{"formula": "Co", "sg": "Fm-3m", "case": "Ti-O pair (Ti on Co's site and interstitial O), 108-site supercell, 1.83 Å apart, sharing 3 host neighbours, O beside 3 Co", "xc": "RPBE on rescaled r2SCAN geometries", "remark": "not checked against measurements", "binding energy (positive for attraction) [eV]": 0.142}
{"formula": "wurtzite GaN", "sg": "P63mc", "case": "Mn on Ga's site, charge +1, spin 3/2, about Cs symmetry, nucleus: Ga with 4 N at 1.93 to 2.00 Å, 3.21 Å from the atom with the most spin, mean of 2 alike", "xc": "r2SCAN on HSE06 geometries", "remark": "the isotropic part lacks core polarization; in a test radical the isotropic part was over 25% off the all-electron value", "Fermi contact term for ⁶⁹Ga [MHz]": 30.0, "⁶⁹Ga anisotropic hyperfine parameter b (A∥ = a + 2b) [MHz]": 1.76}
{"formula": "alpha-Al2O3", "sg": "R-3c", "case": "lanthanum-for-aluminum substitution neighboring a carbon-for-oxygen substitution (La_Al–C_O), charge -1, spin 1/2, about C1 symmetry, nucleus: Al with 5 O at 1.88 to 2.06 Å and 1 C at 1.89 Å, 1.89 Å from the atom with the most spin", "xc": "hybrid DFT (HSE06)", "remark": "the isotropic part lacks core polarization", "²⁷Al Fermi contact coupling A_iso [MHz]": -39.1, "b(²⁷Al) = (A_∥ − A_iso)/2 [MHz]": 1.86}
{"formula": "dissociation of adsorbed AlH3Br into AlH3* and Br* on Al-terminated ZrAl3(110) (D0₂₃ structure)", "xc": "harmonic transition-state theory on RPBE//rev-vdW-DF2", "log₁₀ of the forward rate constant k_f (s⁻¹) at 200 °C": 11.3, "log₁₀ of the forward rate constant k_f (s⁻¹) at 300 °C": 11.5, "log₁₀ of the forward rate constant k_f (s⁻¹) at 400 °C": 11.7, "base-10 logarithm of the per-site reverse rate constant in s⁻¹ at 300 °C and unit coverages": 8.0}